Cs2Cu2TeSe (Pm); MS-B86bl (remark: doubtful: it includes the strain energy of another functional's geometry); formation energy referenced to the Cmcm phases of CsCuSe and CsCuTe 3.552 meV per atom